Computed values

Calculations on orthorhombic BCo3Sr (Imma) with r2SCAN yield an electronic density of states near the Fermi level (within about 0.2 eV) of 0.635 states/eV per atom, an electron spin polarization in an energy window around E_F of -56.95 %, a VRH shear modulus G of 28.74 GPa, an aggregate Young's modulus Y (VRH) of 78.19 GPa, a largest local magnetic moment (spin contribution) of 1.606 Bohr magnetons and a Poisson's ratio (Hill) of 0.360.

With PBEsol, we obtain for tetragonal Ba5In (P4/mmm) an electronic density of states near the Fermi level (within about 0.2 eV) of 1.500 states/eV per atom, a VRH shear modulus G of 6.90 GPa, an aggregate Young's modulus Y (VRH) of 16.95 GPa, a C11 of 24.12 GPa, a C12 of 3.23 GPa and a C13 of 7.57 GPa.